{"compound": "NaBrF", "space_group": "I4/mmm", "system": "on the lattice of NaClF", "method": "SCAN", "mean electron effective mass [m_e]": 0.76}
{"compound": "barium bismuth phosphide (Ba3Bi2P4)", "space_group": "C2/c", "method": "PBEsol", "mean electron effective mass [m_e]": 0.56}